{"compound": "aqueous cleavage of the Si-N bond of Si(NH2)3-N(SiH3)2 (a cluster model of silicon nitride) by water (helped by NH4⁺)", "system": "3 further explicit waters, etchant at 1 mol/L, associative path", "method": "r2SCAN-D4/SMD//B3LYP-D4", "remark": "this method missed its lab check; the change with temperature is unreliable; probably overstates the barrier, as another protonated group would leave first; another path, with a much lower barrier, may be taken instead; ωB97M-V's Si-N barriers are far below those from measured etch rates", "log10 of the Eyring rate per bond in s⁻¹ (80 °C, 1 mol/L of etchant)": 1.9}
{"compound": "Si(111), with one OH on each top Si atom", "system": "reaction O-H* + MoO2Cl2 → O-MoO2Cl* + HCl (first ligand exchange), 1.15 nm² cell", "method": "r2SCAN+rVV10", "zero-point correction to the activation barrier (from the adsorbed state) [eV]": -0.16, "zero-point correction to the transition-state energy (relative to the separated reactants) [eV]": -0.11, "zero-point correction to the adsorption energy before reaction [eV]": 0.04, "zero-point correction to the reaction energy (from the separated reactants to the separated products) [eV]": -0.11}